Computed values

Compound  Space group  Case  Functional  Remark  Result
germanium-III  -  -  HSE06  -  calculated max. energy gap near E$_{F}$ 0.936 eV; calculated ε(lowest unoccupied) − ε(highest occupied) 0.936 eV
MgPt$_{2}$Ga(11$\bar{2}$0) slab  P6$_{3}$/mmc  10.6-Å-thick slab  rev-vdW-DF2  doubtful: it includes the strain energy of another functional's geometry  surface energy per unit area 1.40 J/m²
Ru2PtGa3  P4/mmm  -  r2SCAN+rVV10+SOC  -  electronic density of states near the Fermi level (within about 0.2 eV) 0.388 states/eV per atom
LaPtSn2  P21/m  Zr substituting for La (15-fold site), 1 in 8  SevenNet-l3i5 (machine-learned potential)  -  ΔE$_{sub}$ 1.50 eV
CaY$_{2}$HfP$_{4}$  P2/m  neutral Ca vacancy defect (Vac$_{\mathrm{Ca}}$), 32-atom host supercell  r2SCAN  -  electronic density of states near the Fermi level (within about 0.4 eV) 0.272 states/eV per atom
SrCu$_{2}$Al$_{3}$  Cmcm  neutral Cu self-interstitial (Cu$_{\mathrm{i}}$), 24-atom host supercell  optB88-vdW  -  electronic density of states near the Fermi level (within about 0.4 eV) 0.240 states/eV per atom
Mo2Co3Si4  Imm2  (010) surface, 11.6 Å film  SevenNet-l3i5 (machine-learned potential)  -  surface energy per unit area 2.08 J/m²
Ca$_{2}$LaGa$_{6}$(10$\bar{1}$0) slab  P6/mmm  19.1-Å-thick slab  PET-MAD-S 1.6 (machine-learned potential)  -  surface energy per unit area 1.24 J/m²